Computed values

alpha-cristobalite SiO2 (101) surface carrying 4.9 × 10¹⁴ single silanols/cm², band of the bend of OH bonded to La (one mode per cell) at the reacting site before the step La-O-H* + HfCl4 → La-O-HfCl3* + HCl (earlier: LaCp3 binds at O-H and loses Cp as CpH, then H2O replaces the grafted group's Cp with OH, releasing CpH (twice)), cell area 1.6 nm² by PBEsol (remark: such values missed their lab check in r2SCAN+rVV10; other bonds also changed, which the equation doesn't show; less sure, as it couples to atoms that were held) -> harmonic wavenumber 343 cm-1